Calculations on the etch step *Ir + *F → IrF(g) (the Ir is an adatom, and takes F from the terrace) on Ir(111) with 1.0 F/nm² on the terrace (1.02 nm² surface cell) with r2SCAN+rVV10 (remark: the saddle may be that of another motion) yield an iridium-fluorine distance in the transition-state geometry, for the bond that forms of 3.65 Å, a r(Ir-F) at the TS, bond broken of 2.14 Å and a lower bound on the imaginary frequency of the transition state of 66 1/cm.